Computed values

When gaseous Al(O2CH)3 (name: tris(formato)aluminium) is calculated with G0W0@ωB97X-D3(BJ)//ωB97X-D3(BJ) (remark: not checked against measurements), the negative of the energy of occupied level 2 relative to vacuum, counted from the highest, degenerate levels grouped is 12.5 eV, the negative of the energy of occupied level 3 relative to vacuum, counted from the highest, degenerate levels grouped is 13.0 eV, the negative of the energy of occupied level 4 relative to vacuum, counted from the highest, degenerate levels grouped is 15.0 eV, the negative of the energy of occupied level 5 relative to vacuum, counted from the highest, degenerate levels grouped is 15.6 eV, the negative of the energy of occupied level 6 relative to vacuum, counted from the highest, degenerate levels grouped is 16.3 eV and the negative of the energy of occupied level 7 relative to vacuum, counted from the highest, degenerate levels grouped is 17.0 eV.
We ran G0W0@ωB97X-D3(BJ)//ωB97X-D3(BJ) on gaseous InH3(NHMe2) (name: (dimethylamine)trihydridoindium) (remark: not checked against measurements) and found that its negative of the energy of occupied level 2 relative to vacuum, counted from the highest, degenerate levels grouped is 10.7 eV, its negative of the energy of occupied level 3 relative to vacuum, counted from the highest, degenerate levels grouped is 13.7 eV, its negative of the energy of occupied level 4 relative to vacuum, counted from the highest, degenerate levels grouped is 14.1 eV, its negative of the energy of occupied level 5 relative to vacuum, counted from the highest, degenerate levels grouped is 14.3 eV, its negative of the energy of occupied level 6 relative to vacuum, counted from the highest, degenerate levels grouped is 14.9 eV and its negative of the energy of occupied level 7 relative to vacuum, counted from the highest, degenerate levels grouped is 16.2 eV.
When gaseous ZnMe(iPr) (name: isopropyl(methyl)zinc) is calculated with G0W0@ωB97X-D3(BJ)//ωB97X-D3(BJ) (remark: not checked against measurements), the negative of the energy of occupied level 2 relative to vacuum, counted from the highest, degenerate levels grouped is 10.9 eV, the negative of the energy of occupied level 3 relative to vacuum, counted from the highest, degenerate levels grouped is 11.9 eV, the negative of the energy of occupied level 4 relative to vacuum, counted from the highest, degenerate levels grouped is 13.4 eV, the negative of the energy of occupied level 5 relative to vacuum, counted from the highest, degenerate levels grouped is 13.5 eV, the negative of the energy of occupied level 6 relative to vacuum, counted from the highest, degenerate levels grouped is 13.8 eV and the negative of the energy of occupied level 7 relative to vacuum, counted from the highest, degenerate levels grouped is 14.7 eV.
When gaseous InF3(thf) (name: trifluoro(tetrahydrofuran)indium) is calculated with G0W0@ωB97X-D3(BJ)//ωB97X-D3(BJ) (remark: not checked against measurements), the negative of the energy of occupied level 2 relative to vacuum, counted from the highest, degenerate levels grouped is 13.1 eV, the negative of the energy of occupied level 3 relative to vacuum, counted from the highest, degenerate levels grouped is 13.2 eV, the negative of the energy of occupied level 4 relative to vacuum, counted from the highest, degenerate levels grouped is 13.4 eV, the negative of the energy of occupied level 5 relative to vacuum, counted from the highest, degenerate levels grouped is 13.5 eV, the negative of the energy of occupied level 6 relative to vacuum, counted from the highest, degenerate levels grouped is 14.0 eV and the negative of the energy of occupied level 7 relative to vacuum, counted from the highest, degenerate levels grouped is 14.1 eV.
When gaseous ZnCl2(C2H4) (name: dichloro(ethylene)zinc) is calculated with G0W0@ωB97X-D3(BJ)//ωB97X-D3(BJ) (remark: not checked against measurements), the negative of the energy of occupied level 2 relative to vacuum, counted from the highest, degenerate levels grouped is 11.2 eV, the negative of the energy of occupied level 3 relative to vacuum, counted from the highest, degenerate levels grouped is 11.6 eV, the negative of the energy of occupied level 4 relative to vacuum, counted from the highest, degenerate levels grouped is 12.2 eV, the negative of the energy of occupied level 5 relative to vacuum, counted from the highest, degenerate levels grouped is 12.3 eV, the negative of the energy of occupied level 6 relative to vacuum, counted from the highest, degenerate levels grouped is 13.8 eV and the negative of the energy of occupied level 7 relative to vacuum, counted from the highest, degenerate levels grouped is 14.5 eV.
We ran G0W0@ωB97X-D3(BJ)//ωB97X-D3(BJ) on gaseous Ca(allyl)2 (name: bis(allyl)calcium) (remark: not checked against measurements) and found that its negative of the energy of occupied level 2 relative to vacuum, counted from the highest, degenerate levels grouped is 10.9 eV, its negative of the energy of occupied level 3 relative to vacuum, counted from the highest, degenerate levels grouped is 11.5 eV, its negative of the energy of occupied level 4 relative to vacuum, counted from the highest, degenerate levels grouped is 12.6 eV, its negative of the energy of occupied level 5 relative to vacuum, counted from the highest, degenerate levels grouped is 13.1 eV, its negative of the energy of occupied level 6 relative to vacuum, counted from the highest, degenerate levels grouped is 14.4 eV and its negative of the energy of occupied level 7 relative to vacuum, counted from the highest, degenerate levels grouped is 15.8 eV.
We ran G0W0@ωB97X-D3(BJ)//ωB97X-D3(BJ) on gaseous SnH3(NH2) (name: amidotrihydridotin) (remark: not checked against measurements) and found that its negative of the energy of occupied level 2 relative to vacuum, counted from the highest, degenerate levels grouped is 11.9 eV, its negative of the energy of occupied level 3 relative to vacuum, counted from the highest, degenerate levels grouped is 11.9 eV, its negative of the energy of occupied level 4 relative to vacuum, counted from the highest, degenerate levels grouped is 12.9 eV, its negative of the energy of occupied level 5 relative to vacuum, counted from the highest, degenerate levels grouped is 16.2 eV, its negative of the energy of occupied level 6 relative to vacuum, counted from the highest, degenerate levels grouped is 17.2 eV and its negative of the energy of occupied level 7 relative to vacuum, counted from the highest, degenerate levels grouped is 26.2 eV.
We ran G0W0@ωB97X-D3(BJ)//ωB97X-D3(BJ) on gaseous Ga(vinyl) (name: vinylgallium) (remark: not checked against measurements) and found that its negative of the energy of occupied level 2 relative to vacuum, counted from the highest, degenerate levels grouped is 10.2 eV, its negative of the energy of occupied level 3 relative to vacuum, counted from the highest, degenerate levels grouped is 12.4 eV, its negative of the energy of occupied level 4 relative to vacuum, counted from the highest, degenerate levels grouped is 13.9 eV, its negative of the energy of occupied level 5 relative to vacuum, counted from the highest, degenerate levels grouped is 15.8 eV, its negative of the energy of occupied level 6 relative to vacuum, counted from the highest, degenerate levels grouped is 18.6 eV and its negative of the energy of occupied level 7 relative to vacuum, counted from the highest, degenerate levels grouped is 24.0 eV.
When gaseous AlCl2(OMe) (name: dichloro(methoxo)aluminium) is calculated with G0W0@ωB97X-D3(BJ)//ωB97X-D3(BJ) (remark: not checked against measurements), the negative of the energy of occupied level 2 relative to vacuum, counted from the highest, degenerate levels grouped is 12.2 eV, the negative of the energy of occupied level 3 relative to vacuum, counted from the highest, degenerate levels grouped is 12.4 eV, the negative of the energy of occupied level 4 relative to vacuum, counted from the highest, degenerate levels grouped is 12.8 eV, the negative of the energy of occupied level 5 relative to vacuum, counted from the highest, degenerate levels grouped is 13.7 eV, the negative of the energy of occupied level 6 relative to vacuum, counted from the highest, degenerate levels grouped is 14.8 eV and the negative of the energy of occupied level 7 relative to vacuum, counted from the highest, degenerate levels grouped is 15.9 eV.
We ran G0W0@ωB97X-D3(BJ)//ωB97X-D3(BJ) on gaseous AlCl2(NH2) (name: amidodichloroaluminium) (remark: not checked against measurements) and found that its negative of the energy of occupied level 2 relative to vacuum, counted from the highest, degenerate levels grouped is 12.0 eV, its negative of the energy of occupied level 3 relative to vacuum, counted from the highest, degenerate levels grouped is 12.2 eV, its negative of the energy of occupied level 4 relative to vacuum, counted from the highest, degenerate levels grouped is 12.5 eV, its negative of the energy of occupied level 5 relative to vacuum, counted from the highest, degenerate levels grouped is 12.7 eV, its negative of the energy of occupied level 6 relative to vacuum, counted from the highest, degenerate levels grouped is 13.5 eV and its negative of the energy of occupied level 7 relative to vacuum, counted from the highest, degenerate levels grouped is 14.1 eV.
We ran G0W0@ωB97X-D3(BJ)//ωB97X-D3(BJ) on gaseous MgCp(NHtBu) (name: (tert-butylamido)(cyclopentadienyl)magnesium) (remark: not checked against measurements) and found that its negative of the energy of occupied level 2 relative to vacuum, counted from the highest, degenerate levels grouped is 8.9 eV, its negative of the energy of occupied level 3 relative to vacuum, counted from the highest, degenerate levels grouped is 10.5 eV, its negative of the energy of occupied level 4 relative to vacuum, counted from the highest, degenerate levels grouped is 11.7 eV, its negative of the energy of occupied level 5 relative to vacuum, counted from the highest, degenerate levels grouped is 12.7 eV, its negative of the energy of occupied level 6 relative to vacuum, counted from the highest, degenerate levels grouped is 12.9 eV and its negative of the energy of occupied level 7 relative to vacuum, counted from the highest, degenerate levels grouped is 13.1 eV.
We ran G0W0@ωB97X-D3(BJ)//ωB97X-D3(BJ) on gaseous SnMe2Cl2 (name: dichlorodimethyltin) (remark: not checked against measurements) and found that its negative of the energy of occupied level 2 relative to vacuum, counted from the highest, degenerate levels grouped is 11.4 eV, its negative of the energy of occupied level 3 relative to vacuum, counted from the highest, degenerate levels grouped is 11.6 eV, its negative of the energy of occupied level 4 relative to vacuum, counted from the highest, degenerate levels grouped is 12.4 eV, its negative of the energy of occupied level 5 relative to vacuum, counted from the highest, degenerate levels grouped is 12.8 eV, its negative of the energy of occupied level 6 relative to vacuum, counted from the highest, degenerate levels grouped is 15.0 eV and its negative of the energy of occupied level 7 relative to vacuum, counted from the highest, degenerate levels grouped is 16.3 eV.